Computed values

the step in which adsorbed CH2C(O)O and adsorbed O react to give adsorbed CHC(O)O and adsorbed OH on Mo(321) was studied in harmonic transition-state theory on rev-vdW-DF2 (remark: this method missed its lab check on barriers), where its log10 of the forward rate constant in s⁻¹ (200 °C, per site at unit coverages) equals 0.7, its log10 of the forward rate constant in s⁻¹ (300 °C, per site at unit coverages) equals 2.9, its log10 of the forward rate constant in s⁻¹ (400 °C, per site at unit coverages) equals 4.4 and its log10 of the backward rate constant in s⁻¹ (300 °C, per site at unit coverages) equals 5.5. the dissociation of adsorbed CH3CH2OH into adsorbed CH3CH2O and H on Ru(0001) at an EtCp precoverage of 1.9 nm⁻² (surface cell area 1.59 nm²) was studied in harmonic transition-state theory on optB88-vdW//rev-vdW-DF2 (remark: the same calculation in rev-vdW-DF2 missed its lab check on clean surfaces' barriers), where its log10 of the forward rate constant in s⁻¹ (200 °C) equals 8.6, its log10 of the forward rate constant in s⁻¹ (300 °C) equals 9.4, its log10 of the forward rate constant in s⁻¹ (400 °C) equals 10.0 and its log10 of the backward rate constant in s⁻¹ (300 °C, per site at unit coverages) equals 2.1.